DFT results

## hexagonal Mg6PtGa2 (10-10) surface [P-62m, no. 189], slab thickness = 6.7 Å
HSE06 results
remark: doubtful: it includes the strain energy of another functional's geometry
surface formation energy: 0.9 J m-2

## tetragonal Co3CuAl2 (110) surface [P4mm, no. 99], slab thickness = 3.9 Å
PBEsol results
magnetic moment: 0.7 μB per atom

## trigonal RuCoNiAl3 [P3m1, no. 156]
PBEsol results
electronic DOS in a window of about ±0.4 eV centered on the Fermi energy: 0.435 states/eV per atom

## monoclinic Rb2MnF4 [C2/m, no. 12]
r2SCAN results
unit-cell parameter a: 5.967 Å
lattice constant b: 5.968 Å
length of lattice vector c: 7.535 Å

## monoclinic TaAlB [C2/c, no. 15], substitutional chlorine on the boron site (Cl_B), on 1 of 10 sublattice sites
PBEsol results
electronic DOS in a window of about ±0.4 eV centered on the Fermi energy: 0.311 states/eV per atom

## Ti2Ta5Nb [I4/mmm]
PBEsol results
electronic DOS in a window of about ±0.4 eV centered on the Fermi energy: 1.477 states/eV per atom

## monoclinic Ti7Nb3 [C2/m, no. 12]
HSE06 results
remark: doubtful: it includes the strain energy of another functional's geometry
ΔE_f: 0.1 eV atom⁻¹

## trigonal PtNi5 (10-10) surface [P-3m1, no. 164], slab thickness = 6.6 Å
r2SCAN results
magnetic moment: 0.7 μB per atom

## orthorhombic Ba3Mg2Cd2Au4 [Imm2, no. 44]
r2SCAN results
average volume per atom: 27 Å3/atom

## trigonal KNaCu2Te2 [P-3m1, no. 164], substitutional bismuth on the tellurium site (Bi_Te), on 1 of 8 sublattice sites
PBEsol results
substitution energy E_sub: 1.6 eV

## tetragonal BaMgCuAs2 (100) surface [I-4m2, no. 119], slab thickness = 8.4 Å
HSE06 results
electronic DOS in a window of about ±0.2 eV centered on the Fermi energy: 0.169 states/eV per atom

## tetragonal Fe5Co2Rh [I4/mmm, no. 139]
LDA results
electronic DOS in a window of about ±0.4 eV centered on the Fermi energy: 0.913 states/eV per atom
spin polarization near the Fermi level: -40.43 %
G_H: 103.1 GPa
Young's modulus (Voigt–Reuss–Hill average): 270.1 GPa
frequency of the highest optical mode at Γ in the computed cell: 337.2 cm-1
largest local magnetic moment (spin contribution): 2.724 μ_B